Computed values

The O atom (of those within 4 Å) whose 1s level changes most at an O vacancy (charge +2) in amorphous 1:3:6 indium-gallium-zinc oxide was studied in HSE06 on r²SCAN geometries (remark: such values missed their lab check; a learned potential made the glass; some sites aren't minima in HSE06; most sites include a lasting rearrangement of the glass), where its site-averaged magnitude of C_Q for ¹⁷O (37 sites) equals 3.63 MHz, its smallest magnitude of C_Q = e²qQ/h for ¹⁷O among 37 sites equals 1.57 MHz, its largest absolute ¹⁷O quadrupole coupling constant C_Q among 37 sites equals 6.48 MHz, its 1σ width of the distribution of oxygen-17 quadrupolar coupling (C_Q) magnitudes over 37 sites equals 1.38 MHz, its absolute value of C_Q(¹⁷O), averaged over the 4 sites with 2 Ga + 1 Zn coordination equals 5.28 MHz and its absolute value of C_Q(¹⁷O), averaged over the 3 sites with 2 Ga + 2 Zn coordination equals 3.53 MHz. Within LAK on r²SCAN geometries, the O atom (of those within 4 Å) whose 1s level changes most at an O vacancy (charge 0) in amorphous In-Ga mixed oxide with a molar In-to-Ga ratio of 1:1 (remark: such values missed their lab check; a learned potential made the glass; some sites may ionize in a larger cell; some sites aren't minima in HSE06; some sites include a lasting rearrangement of the glass) is found to have an absolute value of C_Q(¹⁷O), averaged over the 3 sites with 2 In + 2 Ga coordination of 3.10 MHz, an average of abs(C_Q) for oxygen-17 over the 3 sites where it is bound to 3 In of 3.81 MHz, an absolute value of C_Q(¹⁷O), averaged over the 3 sites with 3 In + 1 Ga coordination of 3.05 MHz and an absolute value of C_Q(¹⁷O), averaged over the 5 sites with 1 In + 2 Ga coordination of 4.79 MHz.